Calculated properties

* orthorhombic MgHf$_2$O$_5$ (#63): r2SCAN volume per atom 13.1 A^3/atom
* rhombohedral Mg$_6$P$_3$As (#166): PET-OMat-S (machine-learned potential) volume per atom 22.4 A^3/atom